Simulation summary

formula & symmetry & case & functional & remark & p-projected spin magnetization within the atom's PAW sphere [electrons] \\
\hline
theta-Al2O3 & C2/m & Si on Al's site, charge 0, spin 1/2, on the Al site with 4 O at a mean 1.77 Å, about C1 symmetry, nucleus: O with 1 Si at 1.75 Å and 3 Al at 1.99 to 2.07 Å, 1.75 Å from the atom with the most spin & hybrid DFT (HSE06) & this charge is never the stable one & 0.042 \\
baddeleyite (ZrO2) & - & Cr_Zr, charge 0, spin 1, about C1 symmetry, nucleus: O with 1 Cr at 1.79 Å and 2 Zr at 2.25 to 2.27 Å, 1.79 Å from the atom with the most spin & hybrid DFT (HSE06) & - & -0.067 \\
β-Ga2O3 & C2/m & Cl_O–Ca_Ga, charge +1, spin 1/2, on the O site with 3 Ga at a mean 1.91 Å and the Ga site with 6 O at a mean 2.00 Å, about C1 symmetry, nucleus: O with 3 Ga at 1.86 to 1.96 Å, 2.71 Å from the atom with the most spin & hybrid DFT (HSE06) & - & 0.043 \\
α-quartz SiO2 & - & Cu_i–C_O, charge +2, spin 1/2, about C1 symmetry, nucleus: O with 2 Si at 1.60 to 1.61 Å, 2.67 Å from the atom with the most spin & hybrid DFT (HSE06) & may be spin-contaminated & 0.027 \\
wurtzite GaN & - & Ge_Ga–Fe_Ga, charge +1, spin 5/2, about Cs symmetry, nucleus: N with 1 Ge at 1.88 Å, 2 Ga at 1.98 Å and 1 Fe at 2.01 Å, 2.01 Å from the atom with the most spin & hybrid DFT (HSE06) & - & 0.079 \\
w-AlN & - & O_N–C_N, charge +1, spin 1/2, about C1 symmetry, nucleus: N with 4 Al at 1.89 to 1.91 Å, 3.0 Å from the atom with the most spin & hybrid DFT (HSE06) & - & 0.047 \\
monoclinic HfO2 & P21/c & Lu on Hf's site, charge +1, spin 1, about C1 symmetry, nucleus: O with 2 Hf at 2.14 to 2.17 Å and 1 Lu at 2.35 Å, with the most spin & hybrid DFT (HSE06) & a lower, rearranged state exists & 0.647 \\
c-BN & - & Cr_B, charge 0, spin 3/2, about C2v symmetry, nucleus: N with 4 B at 1.53 to 1.57 Å, 3.99 Å from the atom with the most spin, mean of 2 alike & hybrid DFT (HSE06) & - & 0.006 \\
cubic Y2O3 & Ia-3 & Ge on Y's site, charge 0, spin 1/2, on the Y site with 6 O at a mean 2.28 Å, about C3 symmetry, nucleus: O with 1 Ge at 1.89 Å and 3 Y at 2.35 to 2.46 Å, 1.89 Å from the atom with the most spin, mean of 3 alike & hybrid DFT (HSE06) & this charge is never the stable one & 0.066 \\
rutile GeO2 & P42/mnm & N on O's site next to Si on Ge's site, charge 0, spin 1/2, about C2v symmetry, nucleus: N with 1 Si at 1.89 Å and 2 Ge at 1.93 Å, part of the defect and with the most spin & hybrid DFT (HSE06) & - & 0.585 \\